First-principles data

When ScCu<sub>2</sub>Al<sub>3</sub> [P6/mmm] is calculated with PBEsol, the D(E) averaged from about 0.2 eV below to about 0.2 eV above E<sub>F</sub> is 0.290 states/eV per atom, the Hill shear modulus is 78.06 GPa, the aggregate Young's modulus Y (VRH) is 189.3 GPa, the second-order elastic constant C<sub>11</sub> is 199.0 GPa, the second-order elastic constant C<sub>12</sub> is 51.48 GPa and the second-order elastic constant C<sub>13</sub> is 63.97 GPa.